Simulation summary

Within GGA-PBEsol, oxygen incorporated on the nitrogen sublattice (ON) (site 2 of 2) in 413 MAX phase Ti$_4$AlN$_3$ (16.7% O doping) is found to have a lattice parameter a of 2.967 Å, a unit-cell edge length c of 23.36 Å, an average distance from the dopant site to its 6 nearest neighbors of 2.184 Å and a ΔV$_{atom}$/V$_{atom}$ of 0.573 %.

Lead incorporated on the aluminum sublattice (PbAl) in hexagonal TiNb$_4$AlC$_2$ (P-6m2) (1-in-4 replacement) was studied in GGA-PBEsol (remark: doubtful: the cells may differ in a second way, such as a distortion that only some of them made, so their differences needn't come from the stated change), where its lattice parameter a equals 3.088 Å, its unit-cell edge length c equals 14.29 Å and its ΔV$_{atom}$/V$_{atom}$ equals 1.522 %.

Boron incorporated on the carbon sublattice (BC) (site 4 of 6) in trigonal MoSiC$_2$ (P3m1) (1-in-24 replacement) was studied in GGA-PBEsol, where its lattice parameter a equals 3.091 Å, its unit-cell edge length c equals 16.70 Å, its average distance from the dopant site to its 4 nearest neighbors equals 2.098 Å and its ΔV$_{atom}$/V$_{atom}$ equals 0.420 %.

Within r²SCAN, germanium incorporated on the silicon sublattice (Ge$_{Si}$) (site 1 of 8) in orthorhombic Ti$_2$NbVSi$_8$ (Pmm2) (6.25% Ge doping) is found to have a lattice parameter a of 3.506 Å, a unit cell dimension b of 3.571 Å, a unit-cell edge length c of 13.56 Å, an average distance from the dopant site to its 8 nearest neighbors of 2.613 Å and a ΔV$_{atom}$/V$_{atom}$ of 0.815 %.

Within r²SCAN+rVV10, nitrogen incorporated on the oxygen sublattice (NO) (site 2 of 3) in orthorhombic CrO$_3$ (Ama2) (4.17% N doping) is found to have a lattice parameter a of 5.703 Å, a unit cell dimension b of 8.268 Å, a unit-cell edge length c of 4.646 Å, a mean distance between the dopant and the closest atom of 1.613 Å and a ΔV$_{atom}$/V$_{atom}$ of -0.291 %.

KNa3In2Al2 (P-4m2) was studied in GGA-PBEsol, where its lattice parameter a equals 5.131 Å and its unit-cell edge length c equals 7.306 Å.

Within GGA-PBE, cadmium incorporated on the aluminum sublattice (CdAl) (3-fold site) in rhombohedral NiAl$_3$ (R-3m) (3.7% Cd doping) is found to have a lattice parameter a of 2.869 Å, a unit-cell edge length c of 24.86 Å, an average distance from the dopant site to its 3 nearest neighbors of 2.656 Å and a ΔV$_{atom}$/V$_{atom}$ of 1.308 %.

As measured, KYF4 (trigonal, P31) has a density of 3.49 g/cm³ (300 K). rhombohedral KYF$_4$ (R-3m) was studied in GGA-PBEsol, where its lattice parameter a equals 3.960 Å, its unit-cell edge length c equals 20.73 Å, its theoretical density equals 3.608 g cm⁻³, its average nearest-neighbor distance ⟨d$_{NN}$⟩ equals 2.286 Å and its minimum interatomic distance equals 2.137 Å.

Bismuth incorporated on the selenium sublattice (BiSe) (site 4 of 4) in trigonal Hf$_3$Ta$_2$S$_6$Se$_4$ (P3m1) (1-in-12 replacement) was studied in PBE+D3(BJ), where its lattice parameter a equals 3.520 Å, its unit-cell edge length c equals 29.85 Å, its average distance from the dopant site to its 3 nearest neighbors equals 3.045 Å and its ΔV$_{atom}$/V$_{atom}$ equals 0.372 %.

trigonal CoPdNi (P3m1) was studied in GGA-PBEsol, where its lattice parameter a equals 2.591 Å, its unit-cell edge length c equals 6.194 Å, its theoretical density equals 10.33 g cm⁻³, its average nearest-neighbor distance ⟨d$_{NN}$⟩ equals 2.469 Å and its minimum interatomic distance equals 2.408 Å.

tetragonal Li$_2$MnCoAs$_2$ (P-4m2) was studied in GGA-PBE (remark: doubtful), where its lattice parameter a equals 3.809 Å, its unit-cell edge length c equals 6.260 Å, its theoretical density equals 5.075 g cm⁻³, its average nearest-neighbor distance ⟨d$_{NN}$⟩ equals 2.500 Å and its minimum interatomic distance equals 2.403 Å.

tetragonal ordered Sn$_{0.25}$Si$_{0.25}$Ge$_{0.5}$ (I-42d) was studied in r²SCAN, where its lattice parameter a equals 5.836 Å, its unit-cell edge length c equals 11.57 Å, its theoretical density equals 4.921 g cm⁻³, its average nearest-neighbor distance ⟨d$_{NN}$⟩ equals 2.468 Å and its mean interatomic distance between tin and its 4 nearest neighbouring atoms equals 2.639 Å.

Within GGA-PBE, cobalt incorporated on the germanium sublattice (CoGe) in wurtzite GeC (P6$_3$mc) (1-in-24 replacement) is found to have a lattice parameter a of 3.238 Å, a unit-cell edge length c of 5.356 Å, an average distance from the dopant site to its 4 nearest neighbors of 1.929 Å and a ΔV$_{atom}$/V$_{atom}$ of -0.449 %.

Within r²SCAN, rhombohedral ordered LiTa$_{0.5}$Nb$_{0.5}$O$_3$ (R3) is found to have a lattice parameter a of 5.133 Å and a unit-cell edge length c of 13.84 Å.

In experiments on ZrFe2 (Fd-3m), a = 7.04 Å (MgCu2 type (C15)). Within GGA-PBE, C15 ZrFe$_2$ (Fd-3m) is found to have a lattice parameter a of 7.025 Å.

Bi substituting for Mo in WMoTe4 (P-3m1) (25% Bi) was studied in rev-vdW-DF2, where its lattice parameter a equals 3.556 Å, its unit-cell edge length c equals 28.74 Å, its average distance from the dopant site to its 6 nearest neighbors equals 3.171 Å and its ΔV$_{atom}$/V$_{atom}$ equals 3.225 %.

Within GGA-PBEsol, oxygen incorporated on the nitrogen sublattice (ON) in Li3N-type Na$_3$N (1-in-8 replacement) is found to have a lattice parameter a of 4.421 Å, a unit-cell edge length c of 4.718 Å, an average distance from the dopant site to its 8 nearest neighbors of 2.523 Å and a ΔV$_{atom}$/V$_{atom}$ of -0.389 %.

In the lab, Si3N4 (P63/m) shows a = 7.603, c = 2.909 Å (β) and a density of 3.21 g/cm³ (β, X-ray). Within GGA-PBEsol, β-Si$_3$N$_4$ is found to have a lattice parameter a of 7.625 Å, a unit-cell edge length c of 2.910 Å, a theoretical density of 3.179 g cm⁻³, an average nearest-neighbor distance ⟨d$_{NN}$⟩ of 1.736 Å and a minimum interatomic distance of 1.733 Å.

Cadmium incorporated on the aluminum sublattice (CdAl) (site 1 of 2) in trigonal GaAl$_2$Sb$_3$ (P3m1) (1-in-8 replacement) was studied in r²SCAN, where its lattice parameter a equals 4.367 Å, its unit-cell edge length c equals 10.77 Å, its average distance from the dopant site to its 4 nearest neighbors equals 2.774 Å and its ΔV$_{atom}$/V$_{atom}$ equals 1.069 %.

Within GGA-PBE, tin incorporated on the silicon sublattice (SnSi) in cubic NiSi$_2$ (Fm-3m) (1-in-16 replacement) is found to have a lattice parameter a of 5.509 Å, an average distance from the dopant site to its 4 nearest neighbors of 2.486 Å and a ΔV$_{atom}$/V$_{atom}$ of 3.641 %.

Zn-site B in ordered Cd<sub>0.5</sub>Zn<sub>0.5</sub>Se (P-4m2) (site fraction 1/8) was studied in GGA-PBEsol, where its lattice parameter a equals 4.095 Å, its unit-cell edge length c equals 5.932 Å, its average distance from the dopant site to its 4 nearest neighbors equals 2.119 Å and its ΔV$_{atom}$/V$_{atom}$ equals -1.419 %.

Se substituting for Cl in corderoite (Hg3S2Cl2) (I213) (25% Se) was studied in r²SCAN, where its lattice parameter a equals 9.033 Å, its average distance from the dopant site to its 3 nearest neighbors equals 2.781 Å and its ΔV$_{atom}$/V$_{atom}$ equals -0.604 %.

Within r²SCAN, scandium incorporated on the zirconium sublattice (ScZr) in rhombohedral ZrNbC$_2$ (R-3m) (14.3% Sc doping) is found to have a lattice parameter a of 3.234 Å, a unit-cell edge length c of 15.95 Å, an average distance from the dopant site to its 6 nearest neighbors of 2.329 Å and a ΔV$_{atom}$/V$_{atom}$ of -0.348 %.

trigonal Ga$_2$AlP$_2$As (P3m1) was studied in LDA, where its lattice parameter a equals 3.876 Å and its unit-cell edge length c equals 9.488 Å.

Within GGA-PBEsol, lead incorporated on the barium sublattice (PbBa) in cubic Ba$_2$TiMnO$_6$ (Fm-3m) (1-in-8 replacement) (remark: not the ground state) is found to have a lattice parameter a of 7.821 Å, an average distance from the dopant site to its 12 nearest neighbors of 2.751 Å and a ΔV$_{atom}$/V$_{atom}$ of -0.553 %.

Lead incorporated on the aluminum sublattice (PbAl) (site 1 of 3) in monoclinic ordered In$_{0.4}$Al$_{0.6}$Sb (Cm) (1-in-9 replacement) was studied in GGA-PBE, where its lattice parameter a equals 7.908 Å, its unit cell dimension b equals 4.563 Å, its unit-cell edge length c equals 18.72 Å, its average distance from the dopant site to its 4 nearest neighbors equals 3.000 Å and its ΔV$_{atom}$/V$_{atom}$ equals 2.847 %.

Within GGA-PBEsol, germanium incorporated on the aluminum sublattice (GeAl) in Fe$_2$AlO$_4$ spinel (Fd-3m) (1-in-4 replacement) is found to have a lattice parameter a of 8.278 Å, an average distance from the dopant site to its 4 nearest neighbors of 1.786 Å and a ΔV$_{atom}$/V$_{atom}$ of 0.672 %.

Within GGA-PBEsol, substitutional strontium (SrLa) in tetragonal La (I4/mmm) (1-in-36 replacement) is found to have a lattice parameter a of 3.635 Å, a unit-cell edge length c of 5.151 Å, an average distance from the dopant site to its 12 nearest neighbors of 3.774 Å and a ΔV$_{atom}$/V$_{atom}$ of 0.843 %.

Within r²SCAN, triclinic PtPd$_5$GeSi$_2$ (P1) is found to have a lattice parameter a of 3.555 Å, a unit cell dimension b of 6.507 Å and a unit-cell edge length c of 6.518 Å.

Gallium incorporated on the zinc sublattice (GaZn) (site 2 of 2) in rhombohedral ordered Cd$_{0.4}$Hg$_{0.2}$Zn$_{0.4}$S (R3m) (1-in-8 replacement) was studied in r²SCAN, where its lattice parameter a equals 4.026 Å, its unit-cell edge length c equals 49.91 Å, its average distance from the dopant site to its 4 nearest neighbors equals 2.411 Å and its ΔV$_{atom}$/V$_{atom}$ equals 1.119 %.

Within r²SCAN+D3(BJ), monoclinic ordered MoS$_{1.5}$Se$_{0.5}$ (Pm) is found to have a lattice parameter a of 5.545 Å, a unit cell dimension b of 3.204 Å, a unit-cell edge length c of 6.501 Å, a theoretical density of 5.502 g cm⁻³, an average nearest-neighbor distance ⟨d$_{NN}$⟩ of 2.420 Å and an angle β between the conventional lattice vectors a and c of 106.4 °.

Within LDA, O substituting for N (site 4 of 4) in Sc2InN3 (P-3m1) (4.17% O) is found to have a lattice parameter a of 3.183 Å, a unit-cell edge length c of 15.53 Å, an average distance from the dopant site to its 6 nearest neighbors of 2.333 Å and a ΔV$_{atom}$/V$_{atom}$ of -0.106 %.